When N2 adsorbed on the MeCp-precovered Ir(111) surface (1.9 MeCp/nm²) (1.61 nm² cell) is calculated with rev-vdW-DF2, the shortest N–Ir bond length between adsorbate and surface is 1.90 angstrom and the r(N–N) within the adsorbate is 1.13 angstrom.